Simulation summary

| Compound | Symmetry | System | Method | E$_{vac}$ − E$_{CBM}$ [eV] | expt. |
|---|---|---|---|---|---|
| Sr$_2$Co(BO$_3$)$_2$ | C2/m | (11$\bar{2}$) facet, top layer O, then O and Sr, from the bulk band edges | r²SCAN+U | 1.59 | - |
| HgCd$_2$S$_3$ | Cmc2$_1$ | (110) facet, top layer HgCdS$_2$, then Cd$_2$S$_2$, from the bulk band edges | HSE | 4.77 | - |
| BaTiO3 | Amm2 | (100) surface, ending in TiO2 over BaO, from the bulk band edges | HSE | 3.62 | BaTiO3 (P4mm): electron affinity = 3.82 eV |
| Cu2Ga2Se3S | C2 | (110) surface, ending in Cu over Se, from the bulk band edges | HSE | 4.11 | - |
| Ag$_2$ZnSiTe$_4$ | I$\bar{4}$ | (112) facet, top layer Te, then 2 Te, from the bulk band edges | HSE | 4.15 | - |
| Cu2O | Cmcm | (010) surface, ending in Cu over O, from the bulk band edges | HSE | 3.29 | Cu2O (cuprite, Pn-3m): electron affinity = 3.1 eV (300 K, approximate) |
| lead zirconate | Amm2 | (100) facet, top layer ZrO$_2$, then PbO, from the bulk band edges | HSE | 1.49 | - |
| LaSe2 | P21/c | (10-1) surface, ending in La over Se, from the bulk band edges | r²SCAN+rVV10 | 3.94 | - |
| tetragonal strontium zirconate | - | (110) facet, top layer Sr$_2$O$_2$, then O, from the bulk band edges | HSE | 0.08 | - |
| strontium selenogallate | Cccm | (001) facet, top layer half a plane of Sr, then Se, from the bulk band edges | HSE | 1.97 | - |
| K$_3$FeO$_3$ | C2/m | (110) facet, top layer O, then K, from the bulk band edges | HSE | 0.20 | - |
| Sr2ScGaTe5 | Cmc21 | (010) surface, ending in half a plane of Te over Te, from the bulk band edges | HSE | 4.46 | - |